Calculated properties

formula; space group; case; theory; remark; result
TaH2(CH3)Cl2···BH2CH3 product complex formed by gas-phase ligand exchange between TaH(CH3)2Cl2 and BH3; -; spin multiplicity 1; ωB97X-D3(BJ); -; "Ta-H Mayer bond index for the longer of the additional bonds between the reactant fragments 0.22; net Hirshfeld charge on the first reactant moiety 0.05 e"
formation of [In(C3H2O4)3]³⁻ and 2 H2O from [In(C3H2O4)2(H2O)2]⁻ and C3H2O4²⁻ in water; -; ligand, in any protonation state: malonate; r²SCAN-D4/SMD//B3LYP-D4 with no outer waters; "the same calculation in ωB97M-V/SMD missed its lab check; the method's mean absolute error on like measurements is 10.1 log units; a structure keeps a stray imaginary mode"; base-10 logarithm of the binding constant K at 25 °C 11.8
the gas-phase ligand exchange BBr3 + Al(CH3)2Cl → BBr2Cl + Al(CH3)2Br; -; -; r²SCAN-D4//ωB97X-D3(BJ); not checked against measurements; heat of reaction ΔH at 298 K -9.8 kJ mol⁻¹
amorphous Ga2O3; -; "Ga atom (bonded to 4 O; 3.88 Å from the defect) at interstitial H (charge -1; as a hydroxyl; nearest metals Ga at 2.4 Å, Ga at 2.5 Å, Ga at 2.7 Å, Ga at 2.9 Å and Ga at 3.2 Å)"; r²SCAN; "not checked against measurements; a learned potential made the glass; metals trap two of the electrons; includes a lasting rearrangement of the glass; without the cell's charged background, about 0.2 eV higher per unit of positive charge; with the core hole its sign may differ"; "initial-state Ga 1s core-level binding energy shift relative to the Ga average in the defect-free film 0.41 eV; initial-state Ga 1s core-level shift (CLS) from the same atom's binding energy in the pristine structure -0.01 eV"
polar orthorhombic (Pca21) HfO2 with Y on 6.25% of the cation sites and Ta on 6.25% of the cation sites; -; (001)-oriented film at -2% biaxial strain, single Hf28Y2Ta2O64 special quasirandom structure, lowest unconstrained polarization-switching path found for 32 formula units; r²SCAN; "not checked against measurements; the path passes a structure below both polar states"; ΔEsw (switching barrier) 33.4 meV per formula unit
hafnium zirconate; No. 7; La_Hf-Y_Hf complex, polar orthorhombic phase, Hf and Zr in alternate (001) planes, charge 0, atom: Y with 8 O at 2.10 to 2.60 Å, part of the defect; r²SCAN ΔSCF; such values missed their lab check, which had only other elements; "Y 3d XPS chemical shift vs. Y on the Hf site (q = -1) 0.22 eV; initial-state component of the Y 3d XPS chemical shift, referenced to yttrium substituting for hafnium in the -1 charge state 0.22 eV; final-state component of the Y 3d CLS (vs. Y_Hf with q = -1) 0.00 eV"
a-SiO2 (4.1 OH/nm²); -; band of the antisymmetric Si-O stretch of O bonded to two Si (one mode per cell) at the reacting site before the step O-H* + O-SiH3* → (O)2SiH2* + H2 (earlier: SiH3(NiPr2) binds at O-H and loses NiPr2 as HNiPr2), cell area 1.5 nm²; PBEsol; "such values missed their lab check in r2SCAN+rVV10; one small patch, and a learned potential made the glass"; harmonic normal-mode frequency 1028 1/cm
alpha-calcium difluoride; -; O_F, total magnetic moment 1 μB for q = 0 and 0 μB for q = -1; DD-r²SCAN; "from an extrapolated curve; such barriers missed their lab check, and real ones can be far lower"; Marcus electron-capture barrier, q = 0 1.81 eV
aqueous cleavage of the Si-O bond of Si(OH)3-OSO2OH (a cluster model of SiO2 in sulfuric acid) by water (helped by NH3); -; 3 added explicit waters, c(etchant) = 1 mol/L, associative path instead of the lowest path located; ωB97M-V/SMD//B3LYP-D4; this method missed its lab check; overall free-energy barrier ΔG‡ (25 °C, largest climb from the reactants or any earlier minimum) 38.9 kJ mol⁻¹
a shorted capacitor of polar (Pca21) Hf0.5Zr0.5O2 (111) between Rh(111) electrodes; -; 6 cation planes thick, ordered alloy, fcc Rh strained to fit the film, abrupt single-domain model, polarization counted from cubic fluorite, with 1/2 H added for each outermost cation at its top interface, polarized away from the top interface, planes counted from the interface that the polarization points away from; r²SCAN+rVV10; not checked against measurements; "out-of-plane polar cation–anion displacement in cation layer 1 0.14 Å; out-of-plane polar cation–anion displacement in cation layer 2 0.17 Å; out-of-plane polar cation–anion displacement in cation layer 3 0.17 Å; out-of-plane polar cation–anion displacement in cation layer 4 0.17 Å; out-of-plane polar cation–anion displacement in cation layer 5 0.17 Å; out-of-plane polar cation–anion displacement in cation layer 6 0.22 Å"
SiO2/GaN (polar faces); -; "added Cl atom (bonded to 2 Ga at 2.34 to 2.46 Å with an angle of 76°; 1.0 Å into the amorphous SiO2 from the interface at the Ga face (0001) of GaN) at a Ga dangling bond (backed by three N) with added Cl (charge 0; 0.1 Å into the amorphous SiO2 from the interface at the Ga face (0001) of GaN) in a stack"; HSE06; one small model of the interface; ground-state intrinsic atomic orbital (IAO) charge on the chlorine atom -0.10 e
sublimation Zn2(C6H14O2PSe2)4(s) → Zn2(C6H14O2PSe2)4(g) (C6H14O2PSe2 has SMILES CC(C)OP(=[Se])([Se-])OC(C)C); -; molecular crystal, SG C2/c, 2 f.u./primitive cell; r²SCAN-D4//rev-vdW-DF2; the same calculation in rev-vdW-DF2 missed its lab check on differences between like compounds; "electronic sublimation energy (no vibrational corrections) 202.7 kJ mol⁻¹; approximate solid-to-gas enthalpy change at 298 K (static energy change − 2RT) 197.7 kJ mol⁻¹; dispersion component (D4) of the static energy of sublimation 143.8 kJ mol⁻¹"
gas-phase ligand exchange via proton transfer RuCl4 + (CH3)2NNH2 → Ru(CH3N(CH3)NH)Cl3 + HCl; -; -; transition-state theory with Eckart tunneling on CCSD(T)//ωB97X-D3(BJ); "the same calculation in ωB97M-V missed its lab check on rates; in ωB97M-V at 300 °C it's limited by collisions, so only an upper bound; a ground state's spin is unsure; overstated, as the saddle lies below the reactants; its basis overbinds saddles with such heavy atoms, so the barrier is probably too low"; "log₁₀ of the rate coefficient in cm³ molecule⁻¹ s⁻¹ at 100 °C in the high-pressure limit -9.5; log₁₀ of the rate coefficient in cm³ molecule⁻¹ s⁻¹ at 200 °C in the high-pressure limit -9.4; log₁₀ of the rate coefficient in cm³ molecule⁻¹ s⁻¹ at 300 °C in the high-pressure limit -9.4; log₁₀ of the rate coefficient in cm³ molecule⁻¹ s⁻¹ at 400 °C in the high-pressure limit -9.5"
cubic yttrium sesquioxide; No. 206; Al_Y-Al_Y complex, charge +1, spin 1/2, on the Y site with 6 O at a mean 2.28 Å and the Y site with 6 O at a mean 2.28 Å, about C1 symmetry, nucleus: Y with 6 O at 2.21 to 2.50 Å, 2.5 Å from the atom with the most spin, mean of 2 alike; HSE06; "a lower, rearranged state exists; the isotropic part lacks core polarization"; "A_iso(⁸⁹Y) 4.60 MHz; anisotropic ⁸⁹Y hyperfine parameter b (A∥ = a + 2b) 0.18 MHz"
boron-doped amorphous silica (4 B per 15 Si, Si30B8O72 supercell); -; one N2 molecule, lowest-energy site in one cell, centered 3.4 Å from the nearest atom of the pristine glass, shortest contact N–O 3.21 Å; PBE0-D3(BJ) on r²SCAN+rVV10 geometries; "not checked against measurements; the glass is a bond-switching model"; E(host + dissolved gas) − E(host) − E(free gas) -0.29 eV
hydroxyl-covered (0001) face of alpha-Al2O3 with 15.3 bridged OH groups/nm²; -; "band of the bend of CH bonded to two C (the 7th highest in wavenumber of 9 such; one mode per cell) at the reacting site after the step O-H* + SiPh(OMe)3 → O-SiPh(OMe)2* + MeOH, cell area 1.4 nm²"; PBEsol; "not checked against measurements; the product may have lower forms; rough, from few k-points"; IIR per cell (in-plane, x + y) 41 km/mol
Si on S's site in free-standing monolayer GaS; -; -; rev-vdW-DF2; "a lower bound, as the guest's own compounds aren't counted; not checked against measurements"; "formation energy at q = 0 under gallium-rich conditions with diamond-cubic silicon as the Si source 1.87 eV; formation energy at q = 0 under sulfur-rich conditions with diamond-cubic silicon as the Si source 3.15 eV"
diamond (carbon); -; O_C-Sn_C complex, charge -1, spin 1/2, about C1 symmetry, nucleus: C with 4 C at 1.52 to 1.55 Å, 2.28 Å from the atom with the most spin; HSE06; -; "smallest-magnitude principal component of the carbon-13 HFC tensor 50.0 MHz; ¹³C hyperfine principal value A2 (intermediate in magnitude) 50.1 MHz; ¹³C hyperfine tensor eigenvalue with the largest absolute value 65.2 MHz; core contribution to A_iso(¹³C) -3.89 MHz"
aqueous H2O2–NH3 oxidation of the Ge–H bond of GeH(SiH3)2–H as a molecular model of SiGe; -; +3 explicit H2O, [preassociated etchant] = 1 M, one-step oxidation; ωB97M-V/SMD//B3LYP-D4; "this method missed its lab check; B3LYP-D4 and ωB97M-V disagree, so the saddle may be misplaced; probably too high, as this functional overestimates saddles with a long O-O bond; ωB97M-V's barriers for Ge and SiGe are far above those from measured etch rates"; "overall free-energy barrier ΔG‡ (25 °C, largest climb from the reactants or any earlier minimum) 153.9 kJ mol⁻¹; log10(k_Eyring/s⁻¹) per bond at 25 °C with 1 mol/L pre-associated etchant -14.2"
indium zinc oxide (amorphous, 2 In per 1 Zn); -; "In atom (bonded to 5 O; to 6 O without the defect; 2.83 Å from the defect) at interstitial H (charge +1; as a hydroxyl; nearest metals Zn at 2.4 Å, In at 2.6 Å, In at 2.8 Å, In at 2.9 Å and In at 3.0 Å)"; LAK on r²SCAN geometries; "such values missed their lab check, which had only other elements; a learned potential made the glass; the structure isn't a minimum in HSE06"; ¹¹⁵In NMR quadrupolar coupling parameter C_Q -61 MHz
Ti-doped tetragonal HfO2 (P42/nmc) with 6.25% of the cation sites substituted; -; polar-phase (001) in-plane lattice, ε∥ = 0%, this phase in its lowest-energy epitaxial orientation, single quasirandom Hf30Ti2O64 supercell; PBEsol; "the same calculation in r2SCAN+rVV10 missed its lab check; the tetragonal cell is distorted, and is tetragonal only on average"; energy above the polar Pca2_1 film 53.2 meV per formula unit
splitting of surface-bound Si3H8 into surface-bound SiH3SiH2SiH2 and one hydrogen adatom on the nickel/silicon-terminated (010) face of NiSi (b the shortest axis, c the longest); -; -; harmonic transition-state theory on optB88-vdW//rev-vdW-DF2; "the same calculation in rev-vdW-DF2 missed its lab check on barriers; an adsorbate has partly split; the barrier may be too low, as DFT didn't follow the whole path"; log10 kb (s⁻¹ per site, unit coverages) at 300 °C 4.2
clean NiAl(110); -; ordered monolayer of the amine C8H19N (R-NH2 → RNH2*, R = octyl), grafting density 4.33 molecules/nm², 1 per simulation cell; r²SCAN+rVV10 on rev-vdW-DF2 geometries; not checked against measurements; "grafting energy per molecule from the vapour onto the ungrafted surface (favourable when negative) -1.37 eV; substrate work function before coating 4.90 eV"
monoclinic hafnium(IV) oxide; No. 14; Mg_Hf-Ti_Hf complex, charge 0, atom: O with 1 O at 1.49 Å, 1 Mg at 2.05 Å and 1 Hf at 2.19 Å, 2.0 Å from the defect; r²SCAN; -; "net Bader charge on O in the ground state -0.73 e; defect-induced change in the Bader charge on oxygen 0.56 e"
Mo(111) with one Mo atom 2.5 Å below the surface replaced by Hf; -; -; RPBE on rescaled rev-vdW-DF2 geometries; the same calculation in rev-vdW-DF2 missed its lab check on pure metals; "Hf-for-Mo substitution energy vs. solid hafnium and molybdenum 0.04 eV; segregation energy ΔE_seg referenced to a like site 5.2 Å beneath the surface (negative values favour this site) 0.11 eV"
Pd solute at the (21-31) twin boundary in hexagonal close-packed Ru; -; solute concentration at the boundary of 1 atom/0.93 nm²; PBEsol; the same calculation in r2SCAN missed its lab check; min E_seg vs. substitutional solute in bulk Ru (E_seg < 0: segregation favored) -0.50 eV
a-InGaZnO4 (cooling rate 270 K/ps); -; "O atom (neighbours Zn at 1.91 Å (which has 4 O), In at 2.11 Å (5 O), In at 2.15 Å (3 O); 3.48 Å from the defect) at an O vacancy with one H 4.0 Å away (charge -1; as H on metal; the missing O was bonded to 2 In and 1 Ga; the metals nearest to the vacant site are Zn at 1.7 Å, In at 2.0 Å, In at 2.5 Å, Zn at 3.0 Å and Ga at 3.5 Å)"; r²SCAN; "not checked against measurements; a learned potential made the glass; it may ionize in a larger cell; metals trap two of the electrons, and in HSE06 such forms are almost never as stable as charge +1; without the cell's charged background, about 0.2 eV higher per unit of positive charge; with the core hole its sign may differ"; "initial-state O 1s core-level binding energy shift relative to the O average in the defect-free film -0.95 eV; initial-state O 1s core-level shift (CLS) from the same atom's binding energy in the pristine structure -1.38 eV"
Al2O3/Al0.25Ga0.75N(0001); -; "Al atom (bonded to 1 H at 1.60 Å and 3 O at 1.72 to 1.80 Å; bonded to the added H; 4.3 Å into the amorphous Al2O3 from the interface at the Ga face (0001) of Al0.25Ga0.75N) at interstitial H (charge -1; 3.4 Å into the amorphous Al2O3 from the interface at the Ga face (0001) of Al0.25Ga0.75N) in a stack"; r²SCAN ΔSCF on HSE06 geometries; "atoms' shifts narrowly missed their lab check; one small model of the interface; the glass has partly ordered; the frozen core made Al's shifts 12% off in test molecules; includes this model's interface dipole"; shift in the aluminum 2p core-electron binding energy from its mean inside the pristine Al0.25Ga0.75N 1.00 eV
Al3Hf; No. 139; free-standing (101) slab, 1.16 nm thick,, D022, 13 layers thick, both faces Al-terminated, termination plane 0.90 Å over the next Al layer; r²SCAN; "not checked against measurements; partly reconstructed from the ideal cut"; "per-atom excess energy E_exc vs. bulk (0 K, extra atoms vs. Al metal) 0.276 eV atom⁻¹; surface energy per nominal area at 0 K (excess atoms referenced to Al metal) 1.52 J/m2"
amorphous In-Ga-Zn-O (In:Ga:Zn = 1:3:2); -; "Zn atom (bonded to 4 O; 2.36 Å from the defect) at interstitial H (charge +1; as a hydroxyl; nearest metals Ga at 2.3 Å, Zn at 2.4 Å, Zn at 2.4 Å, Ga at 2.7 Å and Zn at 2.7 Å)"; HSE06 on r²SCAN geometries; "such values missed their lab check; a learned potential made the glass"; QCC C_Q for Zn-67 21.3 MHz
amorphous In-Ga-Zn-O (In:Ga:Zn = 1:4:1); -; "Zn atom (bonded to 4 O; 2.98 Å from the defect) at an O vacancy (charge +2; the missing O was bonded to 3 Ga; nearest metals Ga at 2.3 Å, Ga at 2.3 Å, Ga at 2.9 Å, Zn at 3.0 Å and Ga at 3.0 Å)"; r²SCAN; "not checked against measurements; a learned potential made the glass; includes a lasting rearrangement of the glass; without the cell's charged background, about 0.2 eV higher per unit of positive charge; with the core hole its sign may differ"; "initial-state Zn 1s core-level binding energy shift relative to the Zn average in the defect-free film -0.18 eV; initial-state Zn 1s core-level shift (CLS) from the same atom's binding energy in the pristine structure 0.05 eV"
rhombohedral lanthanum aluminium oxide; -; Hf_Al-V_La complex, charge-state-specific ground-state geometry; DD-r²SCAN; "rough, as the host's stress is far from linear; not checked against measurements"; "V_rel (q = -2, EF = VBM) 13.8 Å³; relaxation volume in charge state -2 with the Fermi level at the conduction band minimum 16.5 Å³; change in formation energy per unit tensile biaxial strain in the (001) plane for charge state -2 with the Fermi level at the valence band maximum -241 meV/%; lowest slope of formation energy vs. tensile strain among defect orientations, uniaxial stress along [100], charge -2, Fermi level at the valence band maximum -98 meV/%; formation energy change per unit tensile strain under [100] uniaxial stress, highest value over orientations, q = -2, EF at the valence band maximum -28 meV/%"